* Sr3GeI2 (space group C2/m): r²SCAN bulk elastic modulus 22 GPa
* monoclinic La$_2$CeYTi$_2$O$_{10}$ (space group Pm, no. 6): r²SCAN bulk elastic modulus 124 GPa
* monoclinic Sr$_8$Cu$_4$(NO$_4$)(AsO$_4$)$_7$ (space group Pm, no. 6): r2SCAN+U bulk elastic modulus 66 GPa
* tetragonal intermetallic La$_3$ScMo$_8$Al$_{16}$ (space group I4/mmm, no. 139): r²SCAN bulk elastic modulus 133 GPa
* monoclinic Co$_2$OsGe$_4$Te$_2$ (space group P2$_1$/c, no. 14): r²SCAN bulk elastic modulus 111 GPa
* trigonal aluminum niobium oxide Al$_2$Nb$_6$O$_{11}$ (space group P$\bar{3}$m1, no. 164): r²SCAN bulk elastic modulus 215 GPa
* rhombohedral lithium scandium oxide Li$_3$ScO$_3$ (space group R$\bar{3}$, no. 148): r2SCAN+rVV10 bulk elastic modulus 113 GPa
* monoclinic intermetallic Ti$_2$W$_{11}$Al$_5$ (space group P2/m, no. 10): r²SCAN bulk elastic modulus 203 GPa
* rhombohedral NaLa$_{12}$Sn$_2$VO$_{24}$ (space group R3, no. 146): r²SCAN bulk elastic modulus 99 GPa
* cubic intermetallic Ca$_6$Cu$_{16}$Al$_7$ (space group Fm$\bar{3}$m, no. 225): r²SCAN bulk elastic modulus 81 GPa
* orthorhombic cobalt tin telluride CoSnTe (space group Pbca, no. 61): r²SCAN bulk elastic modulus 96 GPa
* cubic barium lanthanum oxide Ba$_7$LaO$_8$ (space group Fm$\bar{3}$m, no. 225): r2SCAN+rVV10 bulk elastic modulus 86 GPa
* tetragonal niobium cobalt gallium germanide Nb$_{16}$Co$_{16}$GaGe$_{15}$ (space group P$\bar{4}$2m, no. 111): GGA-PBEsol bulk elastic modulus 197 GPa
* orthorhombic intermetallic KAuIn$_3$Pb (space group Cmcm, no. 63): r²SCAN bulk elastic modulus 42 GPa
* rhombohedral scandium sesquiselenide (Sc$_2$Se$_3$) (space group R$\bar{3}$m, no. 166): r2SCAN+D4 bulk elastic modulus 34 GPa
* orthorhombic dysprosium sesquisulfide (Dy$_2$S$_3$) (space group Pnma, no. 62): r²SCAN bulk elastic modulus 87 GPa
* cubic MoSeCl (space group F$\bar{4}$3m, no. 216): r²SCAN bulk elastic modulus 64 GPa
* RbHf3ZrN5 (space group R3m): r²SCAN bulk elastic modulus 175 GPa
* monoclinic CuAl$_3$Si$_2$O$_9$ (space group Cm, no. 8): r2SCAN+U+rVV10 bulk elastic modulus 72 GPa
* cubic TaCu$_3$Po$_4$ (space group P$\bar{4}$3m, no. 215): r²SCAN bulk elastic modulus 32 GPa
* trigonal HgMnTeO$_6$ (space group P$\bar{3}$1c, no. 163): r2SCAN+U bulk elastic modulus 129 GPa
* tetragonal barium silver oxide Ba$_2$Ag$_2$O$_5$ (space group P4$_2$/m, no. 84): r²SCAN bulk elastic modulus 75 GPa
* tetragonal ZnGa$_2$GeAs$_4$ (space group I$\bar{4}$2m, no. 121): r2SCAN+rVV10 bulk elastic modulus 74 GPa
* monoclinic ZnBeAlPN$_4$ (space group P2$_1$/c, no. 14): r²SCAN bulk elastic modulus 209 GPa